DFT results

Formula; Space group; System; Functional; Result; experiment
tetragonal RbN3 (rubidium azide); I4/mcm; fixed CsN3 cell; HISS+SOC; computed direct gap E_g,dir 5.730 eV; -
triclinic MoTa2Ti2; P-1; -; PBEsol; mean atomic volume 16.6 A^3/atom; -
rhombohedral GaCuNiLa; R3m; -; MS1; "DOS within ~0.2 eV of E_F 0.667 states/eV per atom; avg. Fermi velocity v_F 4.165 10⁵ m/s"; -
trigonal SnLi2STe2; P3m1; -; r2SCAN; computed energy gap 0.00 eV; -
trigonal Mg2SiO4 (dimagnesium silicate); P-3m1; (0001) biaxial strain, ε_∥ = +3%, ε_⊥ = 0; PBEsol; computed direct gap E_g,dir 4.316 eV; unstrained Mg2SiO4 (forsterite, olivine, Pnma): band gap 8.8 eV (approximate)
monoclinic Ga3AlTa4B4; Cm; -; MACE-MPA-0 (machine-learned potential); "transverse acoustic velocity v_T in polycrystalline form 2.988 km/s; Debye temperature from elastic constants 426.0 K"; -
tetragonal PdIrY2C; P4/mmm; -; PET-OMat-S (machine-learned potential); lowest zone-centre optic mode frequency (negative when imaginary) 42.61 1/cm; -
SrCa3Te2S2; Cmmm; -1.5% biaxial strain in the (001) plane; HSE06; computed direct gap E_g,dir 2.591 eV; -